PBE0-D3(BJ)//ωB97X-D3(BJ) run on the gas-phase reaction MoO2Br2 + Si(OH)(CH3)(OSiH3)2 → MoO2(OSi(CH3)(OSiH3)2)Br + HBr, second reactant: a molecular model of a silanol beside a methyl; surface modeled: a low-k organosilicate (remark: not checked against measurements) finished: activation enthalpy at 298 K relative to the separated reactants on the singlet surface = 18.8 kJ mol⁻¹
r²SCAN run on AlN (space group No. 186), wurtzite structure, in compression along [2-1-10], other stresses relaxed finished: relative volume change at 0.8% compressive strain = -0.4 %, relative volume change at 2% compressive strain = -1.1 %, relative volume change at 4% compressive strain = -2.3 %, relative volume change at 6% compressive strain = -3.5 %, relative volume change at 8% compressive strain = -4.8 %, relative volume change at 10% compressive strain = -6.2 %
optB88-vdW//rev-vdW-DF2 run on the reaction TiF4* + AlH2* → AlH2F* + TiF3* on Al-terminated Al3Ti(110) (remark: the same calculation in rev-vdW-DF2 missed its lab check; the saddle has no imaginary mode on a rigid slab) finished: activation energy relative to the separately adsorbed reactants = 0.54 eV
transition-state theory on HSE06-D3(BJ)//r²SCAN+rVV10 run on amorphous Al2O3 with 7.2×10¹⁴ OH/cm², MoOCl4 adsorbed on a full inhibitor layer of acetic acid (bound by AcOH + OH* → C2H3O2* + H2O; 5.4 per nm²), less one molecule per cell,, 1.11 nm² cell, gas at 10 Pa (remark: not checked against measurements; one patch of a glass that a learned potential made; the reference layer relaxed to a lower form; the slab has a lower form; with estimated vibrations) finished: log10(equilibrium coverage) of the molecularly adsorbed species at 400 °C, as a fraction of sites and with reactions neglected = -4.9
LAK on r²SCAN geometries run on amorphous GaZnO_x (Ga/Zn = 2/1), H atom (neighbours Ga at 1.60 Å (which has 3 O), Ga at 2.00 Å (3 O); nearest O at 2.62 and 2.83 Å) at an O vacancy holding one H (charge 0; as H on metal; the missing O was bonded to 3 Ga; nearest metals Ga at 1.6 Å, Ga at 2.1 Å, Ga at 2.1 Å, Zn at 3.4 Å and Ga at 3.5 Å) (remark: a learned potential made the glass; this form is never the stable one in HSE06) finished: s-channel spin population in the atom's projector augmented-wave sphere = 0.016 electrons
r²SCAN run on In-Ga-Zn oxide (amorphous, 4:1:1 metal atomic ratio), O atom (bonded to 2 In and 1 Ga; 3.84 Å from the defect) at interstitial H (charge -1; as H on metal; nearest metals Zn at 1.6 Å, In at 1.8 Å, In at 3.0 Å, Ga at 3.2 Å and In at 3.2 Å) (remark: not checked against measurements; a learned potential made the glass; usually not the lowest form at this charge; without the cell's charged background, about 0.2 eV higher per unit of positive charge; with the core hole its sign may differ) finished: initial-state ΔBE(O 1s) vs. the O mean in the defect-free film = 0.10 eV, initial-state chemical shift of the O 1s XPS binding energy from the same atom's defect-free value = 0.08 eV
PBE0-D3(BJ) run on gas-phase reaction MoCl5(C2H4) → MoCl5 + C2H4 finished: Mo-C bond distance to the departing ligand in the reactant complex = 2.765 Å, total WMBO to the leaving ligand = 0.29, net charge on the dissociating ligand in the undissociated reactant from Bader analysis = 0.12 e, unrelaxed electronic dissociation energy = 71 kJ mol⁻¹
rev-vdW-DF2//r²SCAN+rVV10 run on β-Si3N4(0001) with 6.0 NH2 and 6.0 NH per nm², etch step (*N)2SiF2 + H2(g) → (*N)SiHF2 + *NH (H2 breaking the Si-N back bond; once the site has reacted with 1 HF; the site also has a dative bond to *NH2), 1.50 nm² cell (remark: r2SCAN+rVV10 missed its lab check on barriers; other bonds change too) finished: activation barrier in the reverse direction = 1.58 eV
rev-vdW-DF2 run on CH2CCH_ads on tungsten (110) (remark: this method missed its lab check) finished: energy of formation from CH4(g) and H2(g) = 1.24 eV
ωB97X-D3(BJ) run on reaction of Ir(CH2CHCH2)(CO)3 with Si2H6 to form Ir(SiH3)(CO)3 and SiH3CH2CHCH2 in the gas phase finished: relative entropy ΔS of the singlet TS in step 2 of 2 at 298 K and 1 bar (separated reactants as zero) = -168.9 J/(mol K), zero-point correction to the barrier measured from the separated reactants for step 2 of 2 on the singlet pathway = 5.6 kJ mol⁻¹
ωB97M-V//PBE0-D3(BJ) run on the gas-phase reaction MgBr → Mg + Br (remark: not checked against measurements) finished: reaction enthalpy for bond cleavage at 298 K = 233.5 kJ mol⁻¹, reaction Gibbs free energy at 298 K and 1 bar = 210 kJ mol⁻¹, reaction Gibbs free energy at 500 K and 1 bar = 194 kJ mol⁻¹, reaction Gibbs free energy at 700 K and 1 bar = 177 kJ mol⁻¹
DLPNO-CCSD(T)/CBS//B3LYP-D4 plus ωB97M-V/SMD solvation run on cleavage of the Si–O bond in Si(CH3)2(OH)-OSiH3, a molecular model of low-k organosilicate glass, by the OH⁻ ion in water, 3 further explicit waters, etchant at 1 mol/L, associative path (remark: this method missed its lab check) finished: relative Gibbs energy of the pre-reactive complex (25 °C, separated reactants as zero) = -5.1 kJ mol⁻¹, ΔG‡(TS1) vs. separated reactants (Si–O formation, 25 °C) = 62.6 kJ mol⁻¹, G_rel of the intermediate (adduct, 25 °C, separated reactants as reference) = 49.0 kJ mol⁻¹, Gibbs energy at 25 °C of the second transition state, where the silicon–oxygen bond breaks, referenced to infinitely separated reactants = 57.0 kJ mol⁻¹, free energy of the product complex with respect to the isolated reactants at 25 °C = -2.6 kJ mol⁻¹